First-principles data

We ran r2SCAN, quasi-harmonic to first order on neodymium orthoborate (Pnma, #62) and found that its r2SCAN-calculated average linear thermal expansivity at T = 300 K is 11.8 ppm/°C, its mean αL (r²SCAN, 300–1000 K) is 13.0 ppm/°C, its thermodynamic Gruneisen parameter γth at T = 300 K from the r2SCAN meta-GGA is 1.78 and its thermal pressure coefficient αK_T at 300 K calculated with r²SCAN is 4.13 MPa/K.

We ran r2SCAN, quasi-harmonic to first order on TaRe (Pm-3m, #221) and found that its r2SCAN-calculated average linear thermal expansivity at T = 300 K is 4.6 ppm/°C, its mean αL (r²SCAN, 300–1000 K) is 4.8 ppm/°C and its thermodynamic Gruneisen parameter γth at T = 300 K from the r2SCAN meta-GGA is 1.66.

We ran r2SCAN, quasi-harmonic to first order on half-Heusler TaRuSb and found that its r2SCAN-calculated average linear thermal expansivity at T = 300 K is 5.7 ppm/°C, its mean αL (r²SCAN, 300–1000 K) is 6.0 ppm/°C and its thermodynamic Gruneisen parameter γth at T = 300 K from the r2SCAN meta-GGA is 1.63.

When ScZrN2 (R-3m) is calculated with r2SCAN, quasi-harmonic to first order, the r2SCAN-calculated average linear thermal expansivity at T = 300 K is 6.8 ppm/°C, the mean αL (r²SCAN, 300–1000 K) is 8.1 ppm/°C, the thermodynamic Gruneisen parameter γth at T = 300 K from the r2SCAN meta-GGA is 1.70 and the thermal pressure coefficient αK_T at 300 K calculated with r²SCAN is 4.68 MPa/K.

We ran r2SCAN, quasi-harmonic to first order on antifluorite dicalcium silicide and found that its r2SCAN-calculated average linear thermal expansivity at T = 300 K is 13.4 ppm/°C, its mean αL (r²SCAN, 300–1000 K) is 14.1 ppm/°C and its thermodynamic Gruneisen parameter γth at T = 300 K from the r2SCAN meta-GGA is 1.23.

When antiperovskite Ni3InN is calculated with r2SCAN, quasi-harmonic to first order, the r2SCAN-calculated average linear thermal expansivity at T = 300 K is 11.3 ppm/°C, the mean αL (r²SCAN, 300–1000 K) is 12.5 ppm/°C and the thermodynamic Gruneisen parameter γth at T = 300 K from the r2SCAN meta-GGA is 2.06.

When Cu2BeSiS4 (I-42m) is calculated with r2SCAN, quasi-harmonic to first order, the r2SCAN-calculated average linear thermal expansivity at T = 300 K is 8.9 ppm/°C, the mean αL (r²SCAN, 300–1000 K) is 10.3 ppm/°C, the thermodynamic Gruneisen parameter γth at T = 300 K from the r2SCAN meta-GGA is 1.17, the thermal pressure coefficient αK_T at 300 K calculated with r²SCAN is 2.44 MPa/K, the linear thermal expansion coefficient along the a axis at 300 K (r2SCAN) is 5.8 ppm/°C and the αb (300 K, r2SCAN) is 5.8 ppm/°C.

We ran r2SCAN, quasi-harmonic to first order on Pa2Re3Al9 (Cmcm, #63) and found that its r2SCAN-calculated average linear thermal expansivity at T = 300 K is 8.1 ppm/°C, its mean αL (r²SCAN, 300–1000 K) is 8.9 ppm/°C, its thermodynamic Gruneisen parameter γth at T = 300 K from the r2SCAN meta-GGA is 1.59 and its thermal pressure coefficient αK_T at 300 K calculated with r²SCAN is 3.47 MPa/K.